First-principles data

Within r2SCAN, the Mössbauer hyperfine parameters of 121Sb in MgRuIrSb [F-43m] is found to have a Sb isomer shift δ (vs. InSb) of 3.54 mm/s and an antimony nuclear quadrupole coupling e²Qq of 0.00 mm/s. Within r2SCAN, Ca2CoRh4B4 [Fmmm] is found to have a bare Drude plasma energy of 3.33 eV, a minimum Drude plasma frequency over polarization directions of 2.35 eV, a lowest plasmon energy of 13.62 eV, an αs (opaque sample) of 48 %, a VLT (10 nm film) of 24 % and a width of the hyperbolic region of 0.10 eV. BaAg2SnTeSe3 [P1] was studied in HSE06, where its calculated bandgap energy equals 0.9 eV. Sr2F5 [Ibam] was studied in r2SCAN, where its mean Bader effective charge QB of Sr equals 1.73 e and its mean Bader effective charge QB of F equals -0.69 e.